Formula & Space group & Theory & Result \\
\hline
VMn2NiP2 & Pmc21 & r²SCAN & resistivity–mean free path product along the worst axis 436 ×10⁻¹⁶ Ω m² \\
hexagonal ScTc$_2$Be$_9$ & P6$_3$/mmc & r²SCAN & resistivity–mean free path product along the worst axis 23.2 ×10⁻¹⁶ Ω m² \\
monoclinic Pd$_3$Pt$_2$Zn$_2$ & C2/m & r²SCAN & resistivity–mean free path product along the worst axis 16.4 ×10⁻¹⁶ Ω m² \\
tetragonal LaSc$_4$Al$_5$ & P4/mmm & r²SCAN & resistivity–mean free path product along the worst axis 59.0 ×10⁻¹⁶ Ω m² \\
hexagonal Y$_2$FeAl$_3$ & P6$_3$/mmc & r²SCAN & resistivity–mean free path product along the worst axis 32.5 ×10⁻¹⁶ Ω m² \\
Sr2RhSi & Amm2 & r²SCAN & resistivity–mean free path product along the worst axis 92.3 ×10⁻¹⁶ Ω m² \\
tetragonal LaY$_3$Mg$_2$ & P4/mmm & r²SCAN & resistivity–mean free path product along the worst axis 27.7 ×10⁻¹⁶ Ω m²; spin polarization P of the electric current -5 % \\
orthorhombic HfIr$_6$Zn$_5$ & Cmmm & r²SCAN & resistivity–mean free path product along the worst axis 12.0 ×10⁻¹⁶ Ω m² \\
orthorhombic Cu$_2$AuGa & Pmmn & r²SCAN & resistivity–mean free path product along the worst axis 10.5 ×10⁻¹⁶ Ω m² \\
orthorhombic Sc$_3$RhIn$_2$GaGe$_2$ & Amm2 & r²SCAN & resistivity–mean free path product along the worst axis 33.0 ×10⁻¹⁶ Ω m² \\
Y2CoAuC & P4/mmm & r²SCAN & resistivity–mean free path product along the worst axis 20.6 ×10⁻¹⁶ Ω m² \\
tetragonal Sr$_2$NiCu$_3$As$_4$ & P-4m2 & r²SCAN & resistivity–mean free path product along the worst axis 33.8 ×10⁻¹⁶ Ω m² \\
Ti2NbPtN & P4/mmm & r²SCAN & resistivity–mean free path product along the worst axis 17.0 ×10⁻¹⁶ Ω m²; spin polarization P of the electric current -9 % \\
TiMo2Te6 & C2/m & r²SCAN+rVV10 & resistivity–mean free path product along the worst axis 90.9 ×10⁻¹⁶ Ω m² \\
monoclinic Ce$_3$Al$_2$I$_2$ & C2/m & r²SCAN+rVV10 & resistivity–mean free path product along the worst axis 205 ×10⁻¹⁶ Ω m²; spin polarization P of the electric current -37 % \\
Lu5Au2Te2 & Cmce & r²SCAN+rVV10 & resistivity–mean free path product along the worst axis 95.0 ×10⁻¹⁶ Ω m² \\
monoclinic Rh$_4$GeSb$_3$ & Pm & r²SCAN & resistivity–mean free path product along the worst axis 31.4 ×10⁻¹⁶ Ω m² \\
Sr2Ag4In5 & Fmmm & r²SCAN & resistivity–mean free path product along the worst axis 21.7 ×10⁻¹⁶ Ω m² \\
tetragonal Pt$_8$Te & I4/mmm & r²SCAN & resistivity–mean free path product along the worst axis 10.5 ×10⁻¹⁶ Ω m² \\
orthorhombic Ca$_{11}$Mg$_9$Zn$_4$ & Cmmm & r²SCAN & resistivity–mean free path product along the worst axis 23.0 ×10⁻¹⁶ Ω m² \\
monoclinic AgPdSe$_4$ & P2/c & r²SCAN & resistivity–mean free path product along the worst axis 27.0 ×10⁻¹⁶ Ω m² \\
FrZn2F6 & P-31m & r²SCAN & resistivity–mean free path product along the worst axis 672 ×10⁻¹⁶ Ω m²; spin polarization P of the electric current -100 % \\
monoclinic LaZn$_{11}$Ga & C2/m & r²SCAN & resistivity–mean free path product along the worst axis 18.5 ×10⁻¹⁶ Ω m² \\
La8CoGa2 & C2/m & r²SCAN & resistivity–mean free path product along the worst axis 42.4 ×10⁻¹⁶ Ω m²; spin polarization P of the electric current 10 % \\